First-principles data

Crystal, Space group, System, Functional, Remark, Result
Ba2SeH2(10-11), P-3m1, 6.9 Å film, HISS, -, calculated E_gap 3.12 eV
Mo3VS6Se2, Imm2, "As substituting for Se, 1 in 4", r²SCAN+D3(BJ), -, "lattice parameter a 3.205 Å; length of lattice vector b 24.34 Å; c lattice constant 5.562 Å; doped-site bond distance d_avg, averaged over the 3 nearest neighbours 2.533 Å; relative change in volume per atom -0.970 %"
A15 niobium-tin, -, "niobium-site gold (Au_{Nb}), 1 in 24", r²SCAN-L, doubtful: it includes the strain energy of another functional's geometry, substitution energy E_sub 0.08 eV
Fe3GaAl(10-11), R-3m, 16.7 Å film, PBEsol, -, surface formation energy 2.08 J/m²
Sr3Ga4(100), Immm, 10.7 Å film, WC, -, density of states N(E) averaged over approximately E_F ± 0.2 eV 0.748 states/eV per atom
monocalcium aluminate(010), P21/m, 9.4 Å film, HSEsol, -, calculated direct band gap 5.418 eV
CaMn7O12, Im-3, -, r2SCAN, not the ground state, density of states N(E) averaged over approximately E_F ± 0.4 eV 0.150 states/eV per atom; near-E_F spin polarization 99.86 %; maximum local spin moment 3.559 μ_B
NiYb, -, "slab cut parallel to the (010) plane, about 10 Å thick, with Pt for the outermost Ni", HSE06, 4f levels left out, calculated E_gap 0.00 eV